Simulation summary

With SevenNet-0 (machine-learned potential), we obtain for the (11-20) facet of Sr$_2$ScBiO$_6$ (R-3, rhombohedral) (5.8 Å film) a surface energy of 0.82 J/m2.